DFT results

* BaIn2O2 in I4_1/amd: MACE-MPA-0 (machine-learned potential) ΔE_f -1.22 eV atom⁻¹
* Pb3HgSe3Te in R3m: r2SCAN ΔE_f -0.47 eV atom⁻¹
* Be2STe in I-42d, under biaxial strain of +3.6% in the (001) plane, other dimensions fixed: PBEsol energy relative to the unstrained structure 23.25 meV per atom, direction-averaged in-plane stress σ_ip (positive for tension) 5.425 GPa
* TiRu4Al3 in I4/mmm: PBEsol ΔE_f -0.70 eV atom⁻¹